DFT results

Crystal  Case  Theory  Remark  Segregation energy from a substitutional site in bulk NiAl (negative if bound) [eV]
tungsten atom replacing nickel at the Σ3 [1-10](112) symmetric tilt grain boundary in NiAl of CsCl type  Ni substitutional site, 1.3 Å off the boundary plane, 1 solute/0.80 nm²  r2SCAN  not checked against measurements  -0.19